Within r2SCAN, YPd2Ga3 (space group Cmcm) is found to have a formation energy per atom of -0.71 eV/atom. Within r²SCAN+rVV10, BaIn2Se4 (space group I422) is found to have a formation energy per atom of -1.22 eV/atom. C8N4S3 (space group P21/c) was studied in r²SCAN+rVV10, where its electron effective mass for density of states calculations equals 4.4 mₑ, its 300 K effective density of conduction-band states N_C equals 2.3e+20 cm^-3, its splitting between the lowest and second-lowest conduction bands equals 0.00 eV, its hole effective mass equals 3.0 mₑ, its m*_DOS,h equals 2.7 mₑ and its valence-band effective DOS at 300 K equals 1.1e+20 cm^-3. Sr2Au3ZnIn4 (space group P-4m2) was studied in r2SCAN, where its plasma frequency ω_p equals 5.46 eV, its rms band velocity at the Fermi level equals 8.09 ×10⁵ m/s, its ρ·λ equals 13.7 ×10⁻¹⁶ Ω m², its smallest intraband plasma frequency equals 4.89 eV, its largest principal value of ω_p equals 5.73 eV and its ρλ product along the best axis equals 11.9 ×10⁻¹⁶ Ω m². Within r²SCAN+rVV10, LaSbO3 (space group P21/m) is found to have a density of 6.58 g cm⁻³. Sc5ZnGa3 (space group P63/mcm) was studied in r2SCAN, where its magnetic moment per atom equals 0.00 Bohr magnetons per atom. Within r2SCAN, ScHf3Ge4 (space group Pm) is found to have a bulk elastic modulus of 125 GPa. Within r2SCAN, Rb2CdPb (space group Cmcm) is found to have a shear modulus of 6.4 GPa, a Young's modulus E of 16.4 GPa, a negative ratio of transverse to axial strain of 0.28, a density of 4.73 g cm⁻³, a bulk modulus of 12.5 GPa and a universal anisotropy factor A_U of 1.5.